We ran r²SCAN (VASP) on O/Re(0001) at +0.5% strain and found that its O adsorption energy at 1/4 ML coverage is -3.80 eV and its change in surface work function upon adsorption of 1/4 ML is 0.14 eV.
We ran r²SCAN (CP2K, on a learned potential's structure, mesh ang: 28, transmission mesh ang: 130) on the Σ5(310) boundary of copper with its compressed atomic site left vacant and found that its specific grain boundary resistance is 0.164 fΩ m².
We ran r2SCAN on the As-doped a-Ti0.50(Si,Ge)0.50/Si0.5Ge0.5 interface (sample 15, dopant on Si site 2 of the film, next to 1 Ti, 2 Ge and 2 Si) and found that its volume expansion caused by the dopant is 2.92 Å³, its energy left over after taking out the dopant atom is 0.00053 eV and its unsigned residual change in volume following dopant removal is 0.53 Å³.
When O/Pt(111) after exposure to 1 L of O2 at 350 K is calculated with kinetic Monte Carlo on r²SCAN (VASP), the oxygen coverage is 0.01 ML.
When H3Si–OSiF3 is calculated with CCSD(T) at the basis limit, the Si-O bond energy is 5.968 eV, the ΔEr (reaction with F atom) is -0.563 eV and the ΔE_rxn (with CF radical) is -1.009 eV.
When a Σ13(510) GB in Cu containing an interstitial C impurity in cavity 2 is calculated with PET-MAD (a learned potential), the GB segregation energy E_seg per defect is -0.56 eV and the grain boundary expansion is 0.373 Å.
When the O/Al(111) adsorption system is calculated with HSE06 (our DFT code, free layers: 2, k points: 12, layers: 4), the O adsorption energy at 1/4 ML coverage is -4.41 eV and the change in surface work function upon adsorption of 1/4 ML is -0.10 eV.
We ran LDA (CP2K, on a learned potential's structure, transmission mesh ang: 130) on a Σ = 3 (112) boundary in molybdenum with the atom at its spacious site removed (2-fold cell) and found that its specific grain boundary resistance is 0.892 fΩ m².
We ran r²SCAN (our DFT code, mesh ang: 32, transmission mesh ang: 130) on a Σ5(210) grain boundary in Co with S in hole 1 and found that its specific grain boundary resistance is 1.322 fΩ m².
When O2 on a clean Pt monolayer on Ru(0001) is calculated with r²SCAN (VASP), the energy barrier for O2 dissociation is 0.65 eV, the O2 dissociative adsorption energy E_ads is -0.81 eV and the work function prior to adsorption of O2 is 5.47 eV.
When a Σ9(114) GB in copper with S (site 1) and C (site 3) interstitials, a vacancy at the large-volume site and S substituted at the small-volume site is calculated with r2SCAN, the grain boundary expansion is 1.64 Å and the specific grain boundary resistance is 1.294 fΩ m².
We ran HSE06 (our DFT code, free layers: 2, k points: 16, layers: 4) on oxygen on Ir(111) at +6.5% strain and found that its O adsorption energy at 1/4 ML coverage is -2.57 eV and its change in surface work function upon adsorption of 1/4 ML is 0.14 eV.
When phosphorus replacing silicon at site 1 (surrounded by 3 Ge and 1 Si) in atomic layer 2 of sample 4 of an amorphous Ni0.50(Si,Ge)0.50 contact on Si0.5Ge0.5 is calculated with r²SCAN (our DFT code, unrelaxed, k points: 4), the E_seg (bulk → site) is -0.99 eV and the electron Schottky barrier shift ΔφBn is -0.357 eV.
When the P-doped a-Ti0.50(Si,Ge)0.50/Si0.5Ge0.5 interface (sample 17, dopant on Si site 3 of the film, next to 3 Ti, 1 Ge and 2 Si) is calculated with a tunnelling model on HSE06+SOC, the log10 of the specific contact resistivity in Ω·cm² is -8.79.
When the O-doped Mo Σ3(111) GB (substitution at the open site) is calculated with r2SCAN, the grain boundary expansion is 0.454 Å and the specific grain boundary resistance is 0.912 fΩ m².
When a Σ3(111) grain boundary in W with substitutional S at the tight site (2-fold supercell) is calculated with PET-MAD (a learned potential), the GB segregation energy E_seg per defect is -2.56 eV and the grain boundary expansion is 0.533 Å.